Calculated properties

Formula, Symmetry, System, Functional, Remark, Result
Gd₂Ag₂In, P4/mbm, -, r2SCAN meta-GGA, -, bulk modulus B 70 GPa
La2GeBr2, P-3m1, -, rev-vdW-DF2, -, volume 33.1 Å^3/atom
C₁₀H₆O₆, C2/c, at a pressure of 4.5 GPa, optB88-vdW, -, theoretical electronic band gap 2.03 eV
Pt₅Ni₄Au, P4/mmm, -, PET-OMat-S (machine-learned potential), -, elastic stiffness coefficient c44 71.35 GPa; Poisson's ratio (Hill) 0.356; polycrystalline longitudinal sound velocity 4.167 km/s; polycrystalline transverse sound velocity 1.967 km/s; ΘD (elastic) 273.5 K
ordered Sc₀.₂In₀.₄Al₀.₄N, R3m, "R3m ordering, 10% unlike pairs", r2SCAN meta-GGA, -, ΔEf -0.97 eV atom⁻¹
Pt3HgIn2, P4/mmm, +1.5% biaxial strain in the (001) plane, r2SCAN meta-GGA, doubtful, E(ε) − E(0) 1.288 meV per atom
TeAsBr, P3m1, -, PET-OMat-S+D3(BJ) (machine-learned potential), -, bulk modulus B 22 GPa
ordered In₀.₇₅Al₀.₂₅P₀.₅Sb₀.₅, Amm2, -, r2SCAN meta-GGA, -, ΔEf -0.29 eV atom⁻¹
Sc₆TeO₁₂, R3̄, -, HSE06 hybrid DFT, -, theoretical minimum direct band gap 5.533 eV
Sc2Rh4ZnSn, R-3m, -, PET-OMat-S (machine-learned potential), -, volume 16.0 Å^3/atom
Mg3La3IrPd2, P-62m, -, PET-OMat-S (machine-learned potential), without LO-TO splitting, highest phonon wavenumber at q = 0 (without LO–TO splitting) 268 cm⁻¹
Mn4Fe2GaSn, Pmmm, -, vdW-DF-cx, -, average DOS within approximately ±0.2 eV of the Fermi level 0.904 states/eV per atom; spin polarization near the Fermi level 18.02 %; largest single-site spin moment (m_max) 2.264 μ_B